[DFT-HSE06] MgZnSn2As4 (space group I-4), Bi substituting for Mg, 1 in 5: substitution energy E_sub = 2.90 eV
[DFT-HSE06] K2Ag2TiSe4 (space group C222): calculated widest band gap in the vicinity of the Fermi level = 2.114 eV, calculated occupied-unoccupied gap = 2.114 eV
[HSE03] TiV₃ (space group P4/nmm), (1 0 0) face, 8.9 Å thick layer: work function Φ = 3.52 eV
[DFT-PBEsol] SrCuMnTe₃ (space group P2₁/m) (remark: without LO-TO splitting): highest-frequency Γ mode without LO–TO splitting = 195 cm⁻¹